First-principles data

PET-MAD-S 1.6 (machine-learned potential) predicts that SrHfS3 (P3m1) has a formation energy per atom of -1.8 eV per atom.
DFT (PBEsol) gives Cd2ZnF6 (Immm) a formation energy per atom of -2.1 eV per atom.
DFT (PBE) predicts that AuGe2Pd (No. 31) has a formation energy per atom of -0.2 eV per atom.
DFT (PBE) predicts that W3MoSi8 (C2/m) (remark: doubtful: it includes the strain energy of another functional's geometry) has a formation energy per atom of -0.4 eV per atom.
PET-OMat-S (machine-learned potential) gives Ta3Te4 (No. 12) a formation energy per atom of -0.2 eV per atom.
DFT-LDA gives AuLi7O4 (R-3m) (remark: doubtful: it includes the strain energy of another functional's geometry) a formation energy per atom of -1.6 eV per atom.
SCAN gives NbTaTi2W4 (No. 10) (remark: doubtful: it includes the strain energy of another functional's geometry) a formation energy per atom of 0.0 eV per atom.
DFT (r2SCAN) gives As6CoTe2 (No. 189) a formation energy per atom of 0.4 eV per atom.
RPBE gives CHfNNb (No. 5) (remark: doubtful: it includes the strain energy of another functional's geometry) a formation energy per atom of -1.1 eV per atom.
DFT (PBEsol) predicts that PbS4W (No. 88) has a formation energy per atom of -0.4 eV per atom.
PBE+U predicts that Ba3CoO6Rh (No. 15) has a formation energy per atom of -2.3 eV per atom.
TPSS gives Fe3Pb4Ru (No. 146) (remark: doubtful: it includes the strain energy of another functional's geometry) a formation energy per atom of 0.5 eV per atom.
DFT (PBE) predicts that B2Cr2Ru (No. 63) has a formation energy per atom of -0.4 eV per atom.
DFT (PBE) gives Mg17NiZn11 (No. 8) a formation energy per atom of -0.1 eV per atom.
MACE-MPA-0 (machine-learned potential) gives RuS3Sr (No. 74) (remark: doubtful: it relaxed to a cell whose proportions differ from the given one's by over 8%) a formation energy per atom of -0.8 eV per atom.
DFT (PBEsol) predicts that La2AlGaS6 (P4/mmm) has a formation energy per atom of -1.3 eV per atom.
SevenNet-l3i5 (machine-learned potential) predicts that Al3As2BiO12 (No. 5) has a formation energy per atom of -1.8 eV per atom.
MS2 gives WMoO6 (P4/nmm) (remark: doubtful: it includes the strain energy of another functional's geometry) a formation energy per atom of -2.1 eV per atom.
DFT (PBEsol) gives CsO12Os4Rb (No. 119) a formation energy per atom of -1.3 eV per atom.
RPBE predicts that ZnCdSn4O6 (Cm) (remark: doubtful: it includes the strain energy of another functional's geometry) has a formation energy per atom of -1.1 eV per atom.
MACE-MPA-0 (machine-learned potential) gives BiHfNaO6Ti (No. 216) a formation energy per atom of -2.6 eV per atom.
LAK predicts that Ge4Ir3Pd (No. 6) (remark: doubtful: it includes the strain energy of another functional's geometry) has a formation energy per atom of -0.4 eV per atom.
DFT (r2SCAN) predicts that Mo2Ta (No. 139) (remark: doubtful: it includes the strain energy of another functional's geometry) has a formation energy per atom of -0.2 eV per atom.
DFT (r2SCAN) gives Se8Ti3Zr (No. 21) a formation energy per atom of -1.2 eV per atom.
PBE+U gives CrO3Rb3 (No. 198) a formation energy per atom of -1.7 eV per atom.
DFT (r2SCAN) gives NbO10PTa2 (No. 25) (remark: doubtful: it includes the strain energy of another functional's geometry) a formation energy per atom of -2.5 eV per atom.
PBE+U predicts that EuFeMg7Ru4 (No. 44) has a formation energy per atom of 0.0 eV per atom.
DFT (PBE) gives O6Pb2SnTi (No. 25) a formation energy per atom of -1.8 eV per atom.
PET-OMAD-S (machine-learned potential) predicts that Hf3CN (R3m) has a formation energy per atom of -1.2 eV per atom.
DFT (PBEsol) gives BiLaO6Ti2 (No. 8) a formation energy per atom of -2.7 eV per atom.
DFT (PBEsol) predicts that CdMg2Te6Zn3 (No. 156) has a formation energy per atom of -0.5 eV per atom.
r²SCAN+D3(BJ) predicts that Ga8Se5S3 (P3m1) has a formation energy per atom of -0.7 eV per atom.